With r2SCAN+D3(BJ), we obtain for Mo2WTaS8 [P3m1, trigonal] (+0.5% biaxial strain in the (0001) plane) a unit-cell edge length a of 3.224 Å, a unit-cell edge length c of 24.57 Å, a theoretical density of 6.104 g/cm^3, an avg. NN distance r_NN of 2.421 Å, a shortest center-to-vertex distance in the S coordination polyhedron of 2.413 Å and a maximum first-shell bond length around sulfur of 2.443 Å.
Calculations on Tl3H2Br [Immm, orthorhombic] (at 1.5 GPa) with MN15-L yield a density of electronic states g(E) within roughly 0.2 eV on either side of the Fermi level of 0.230 states/eV per atom.
With DFT (PBEsol), we obtain for Na2YBiTe3Se [Pm] (+2% biaxial strain in the (010) plane) (remark: without LO-TO splitting) a maximum zone-center phonon frequency (no LO-TO splitting) of 179 cm^-1.
Calculations on IrCaLiH6 [F-43m, cubic] with DFT (r2SCAN) yield a static relative permittivity of 12.3.